{"compound": "Sc₂TiPtN", "space_group": "P4/mmm", "method": "r²SCAN", "occupation n_2p per N atom": 4.2, "band center ε_2p − EF of occupied N states [eV]": -4.77}
{"compound": "KTl₂AlF₆", "space_group": "Fm3̄m", "method": "r²SCAN", "occupation n_3p per Al atom": 0.5, "occupied Al 3p band center relative to the valence band maximum [eV]": -3.55, "occupation n_2p per F atom": 5.7, "occupied F 2p band center relative to the valence band maximum [eV]": -2.13}
{"compound": "Cs₂NaAlP₂", "space_group": "Ibam", "method": "r2SCAN+rVV10", "occupation n_5p per Cs atom": 5.9, "occupied Cs 5p band center relative to the valence band maximum [eV]": -9.54, "occupation n_3p per Al atom": 1.9, "occupation n_3p per P atom": 4.5, "occupied P 3p band center relative to the valence band maximum [eV]": -1.37}
{"compound": "Nb₅Fe₆Al", "space_group": "Immm", "method": "r²SCAN", "occupation n_4d per Nb atom": 4.3, "band center ε_4d − EF of occupied Nb states [eV]": -2.68, "occupation n_3d per Fe atom": 6.8, "band center ε_3d − EF of occupied Fe states [eV]": -2.17, "occupation n_3p per Al atom": 2.5, "band center ε_3p − EF of occupied Al states [eV]": -3.40}